rVV10+SOC gives 1T-MoTe2 (at the lattice parameters of VTe2) a DOS near EF (about ±0.2 eV) of 0.632 states/eV per atom.

SevenNet-l3i5 (machine-learned potential) predicts that Mg4Bi2AsPO12 (space group #38) has an atomic volume of 13.2 A^3/atom.

DFT (PBEsol) predicts that NiMnCr4Se8 (space group #216) (remark: doubtful) has a magnetic moment per atom of 1.07 μB/atom.

DFT (PBEsol) predicts that Rb2NbCl6 (space group #225) has an atomic volume of 27.4 A^3/atom.